Simulation summary

tetragonal TiH₂ was studied in DFT-r2SCAN, where its net magnetization equals 0.00 μB/atom. Bi₆MoO₁₂ (R3̄) was studied in DFT-r2SCAN, where its calculated band-gap energy equals 2.02 eV.